Calculated properties

formula	symmetry	functional	result
triclinic O₂V	No. 2	r2SCAN+U	elastic stiffness C45 -6.6 GPa; elastic stiffness C46 2.9 GPa; elastic stiffness C56 -4.8 GPa
orthorhombic CrGaTe₃	No. 62	r2SCAN+rVV10	elastic stiffness C44 13.1 GPa; elastic stiffness C55 21.6 GPa; elastic stiffness C66 17.1 GPa